When PbSnF4 in C2221 (+1% biaxial strain in the (010) plane) is calculated with r²SCAN, the cell length a is 7.181 Å, the b-axis lattice constant is 7.219 Å, the c-axis length is 8.266 Å, the calculated density is 6.230 g cm⁻³, the mean NN distance is 2.201 Å and the shortest Sn–neighbor distance in the first coordination shell is 2.106 Å. When unstrained PbSnF4 (tetragonal, P4/nmm) is measured, the density is 6.57 g/cm³ (X-ray density).
We ran PBEsol on Ga6AsSb5 in Cm and found that its cell length a is 14.16 Å, its b-axis lattice constant is 4.275 Å, its c-axis length is 12.07 Å, its calculated density is 5.533 g cm⁻³, its mean NN distance is 2.582 Å and its lattice angle β of the conventional cell is 115.2 deg.